## BeZrN₂ in P3m1
r2SCAN results
hole effective mass in the heaviest direction: 1.38 m0
vertical energy spacing from the valence band edge to the next band below: 0.00 eV
smallest vertical gap to the next band up among states near the conduction band edge: 3.32 eV
smallest energy separation to the next band among states near the valence band maximum: 0.00 eV

## InSbSe in P3m1
r²SCAN+rVV10 results
hole effective mass in the heaviest direction: 1.25 m0
vertical energy spacing from the valence band edge to the next band below: 0.54 eV
smallest vertical gap to the next band up among states near the conduction band edge: 1.31 eV
smallest energy separation to the next band among states near the valence band maximum: 0.44 eV
larger of the average electron and hole effective masses: 0.14 m0
contrast in directionality between electrons and holes: 2.0